When Ca$_3$YTe$_4$ in Pm$\bar{3}$m, No. 221 is calculated with DFT (LDA), the volume is 28.9 Å³ per atom.

We ran r2SCAN+rVV10 on MgMn$_2$As$_2$ in P$\bar{3}$m1, No. 164 and found that its calculated band gap is 0.89 eV.

We ran hybrid DFT (HSE06) on rhombohedral potassium iodate in R3m, No. 160 and found that its magnetic moment is 0.00 μB per atom.

We ran hybrid DFT (HSE06) on Cd$_3$Te$_2$I$_2$ in P$\bar{4}$m2, No. 115 and found that its calculated band gap is 2.16 eV.

We ran rev-vdW-DF2 on CuInCl$_4$ in I$\bar{4}$, No. 82 and found that its volume is 26.0 Å³ per atom.

When Y$_3$AsS$_2$ in Immm, No. 71 is calculated with DFT (PBEsol), the formation energy is -1.98 eV per atom.

When BaScBr$_5$ in C2/c, No. 15 is calculated with DFT (r2SCAN), the electronic permittivity by r2SCAN is 3.91.

We ran r2SCAN+rVV10 with independent particles and HSE06's gap, where absorption reaches 1 per μm on Hg2SnSe4 in I-4 and found that its photon energy at which absorption reaches 1 per μm is 1.05 eV.